- O-site vacancy in the amorphous phase of InGaZnO4, 168-atom sample no. 1, Fermi level at the conduction band minimum, against ½O2: DD-PBE0 (remark: a learned potential made the glass; not checked against measurements) E_form (q = +2, most stable site) 2.89 eV, E_form (q = 0, most stable site) 2.35 eV